[PBEsol+DMFT] triclinic C14H16Cu2N8S4 in P-1, pressure: 1.5 GPa (remark: doubtful: the differences between the cells may be largely numerical noise or rounding): mass enhancement factor = 1.061
[PBEsol+DMFT] rhombohedral Ru2Ir2Co in R3m (remark: doubtful: differences from other cells or methods may come from unequal k-meshes, smearings or other settings): mass enhancement factor = 1.466
[PBEsol+DMFT] trigonal VTa2TiN4 in P3m1 (remark: doubtful: differences from other cells or methods may come from unequal k-meshes, smearings or other settings): mass enhancement factor = 1.161
[PBEsol+DMFT] tetragonal Ca2Ni2O5 in P4/mmm, ε_biax = +3.6% in the (110) plane, all other strains zero (remark: doubtful: differences from other cells or methods may come from unequal k-meshes, smearings or other settings): mass enhancement factor = 3.268